DFT results

1. [PO4]3− in water, tetrahedral, S = 0: B3LYP-D4/C-PCM with 12 explicit outer waters mean P=O distance 1.552 Å, mean number of solute–H···OH₂ hydrogen bonds to the outer waters 0.0, avg. no. of H-bonds accepted from outer H₂O 11.7
2. [PO3(OH)]²⁻ in aqueous solution, tetrahedral, S = 0: B3LYP-D4/C-PCM with 12 explicit outer waters mean P=O distance 1.531 Å, mean P–O(hydroxo) distance 1.618 Å, mean number of solute–H···OH₂ hydrogen bonds to the outer waters 1, avg. no. of H-bonds accepted from outer H₂O 8.7